First-principles data

reaction Ir(acac)2* + O* → Ir(acac)* + CH3C(O)2CHC(CH3)O* on Ir(211), acac: acetylacetonate by rev-vdW-DF2 (remark: the barrier may be far too high, as the path may not begin at the reactant's lowest pose) → transition-state Ir–O bond length for the bond being broken 2.36 angstrom, dTS(C-O), forming bond 1.97 angstrom, magnitude of the imaginary vibrational wavenumber at the saddle point, slab kept rigid 203 1/cm, net Bader charge of the adsorbate at the transition state -1.31 e, ZPE correction to Ea,fwd -0.04 eV